TiPt2Al (space group P4/mmm) by rMS-RPBEl => density of states within about 0.2 eV of the Fermi energy 0.630 states/eV per atom, mean Fermi speed 3.857 10⁵ m/s
WNi2Zn3 (space group P4/mmm) by GGA-PBEsol => theoretical Eg 0.0 eV
C6H3Cl3 (space group C2/c), -2.4% biaxial strain in the (001) plane by r²SCAN+D3(BJ) => effective mass of electrons 3.44 m₀
VNbO4 (space group Cmmm) by GGA-PBEsol => volume 11 Å³ per atom
Tl2MnFCl3 (space group Immm) by vdW-DF2 (remark: not the ground state) => largest single-site spin moment (m_max) 4.649 μ_B
RuAg2O2F4 (space group C2/m) by SevenNet-0 (machine-learned potential) => E_f -1.1 eV atom⁻¹
Pd3TaTeSe7 (space group Pm) by HSE06+D3(BJ) => density of states within about 0.4 eV of the Fermi energy 0.291 states/eV per atom
C4H7I2NS2 (space group Cc), under uniaxial strain of +2.4% in the [010] direction by r²SCAN (remark: without LO-TO splitting) => ω_max(Γ) 3155 1/cm
CaMnSb2 (space group P4/nmm) by AM05 => magnetic moment 0.0 Bohr magnetons per atom
LaMnTiSi2 (space group I-4m2) by LDA => magnetic moment 0.2 Bohr magnetons per atom
Mg2GdNi9 (space group R-3m) by TASK (remark: doubtful: the run may have ended in a false, metastable or unconverged electronic or spin state) => spin polarization P close to the Fermi level -49.04 %
SrCu2Se4 (space group I4_1/a) by MACE-MPA-0 (machine-learned potential) => C44 10.49 GPa, Hill-averaged Poisson ratio 0.368, speed of sound (longitudinal, polycrystalline) 3.453 km/s, speed of sound (shear waves, polycrystal) 1.579 km/s, θD from the mean sound velocity 181.1 K
Hf3FeIr2 (space group P4/mmm), constrained to the Hf3FeCo2 lattice by GGA-PBEsol => density of states within about 0.2 eV of the Fermi energy 0.822 states/eV per atom, spin polarization P close to the Fermi level 13.55 %, largest single-site spin moment (m_max) 0.830 μ_B
Ga4AlBP6 (space group P3m1) by PET-OMat-S (machine-learned potential) => arithmetic mean of the Voigt and Reuss shear moduli 51.70 GPa, modulus of elasticity (Hill average) 128.7 GPa, C11 153.1 GPa, C12 49.27 GPa, C13 41.01 GPa, C33 187.5 GPa
CrRh6Sn (space group P4/mmm) by BLYP+SOC => density of states within about 0.2 eV of the Fermi energy 0.773 states/eV per atom, largest single-site spin moment (m_max) 1.148 μ_B, maximum absolute local orbital moment 0.018 μ_B
Bi3RuFe2O9 (space group C2/m) by GGA-PBEsol => magnetic moment 0.4 Bohr magnetons per atom
Ta3WCo8 (space group R3m), FM spin arrangement by optB86b-vdW => magnetic moment 0.1 Bohr magnetons per atom
Fe3Ir8 (space group C2/m) by GGA-PBEsol => volume 13 Å³ per atom
Rb2LiCdF6 (space group Fm-3m), (001) in-plane biaxial strain of +1%, no out-of-plane cell relaxation by optB88-vdW => density of states within about 0.2 eV of the Fermi energy 0.891 states/eV per atom, strain energy Es 1.081 meV per atom, mean biaxial stress (tension positive) 0.862 GPa
Co4PdPt (space group Cm), FM spin arrangement by HSE => magnetic moment 1.4 Bohr magnetons per atom
Pb7Bi2 (space group P-31m), biaxial ε∥ = -2.4%, (0001) plane by HSE => volume 30 Å³ per atom
MgAuSb (space group F-43m), +2% biaxial strain in the (001) plane, other dimensions held by HSEsol => density of states within about 0.2 eV of the Fermi energy 0.110 states/eV per atom, strain energy Es 9.377 meV per atom, mean biaxial stress (tension positive) 3.282 GPa
LaAg2O4 (space group I4_1/a) by r²SCAN => E_f -1.5 eV atom⁻¹
C6H3I2NTe3 (space group P-1) by r²SCAN (remark: doubtful: the gap is so narrow that the bands may be crossed or inverted) => theoretical smallest direct gap 0.159 eV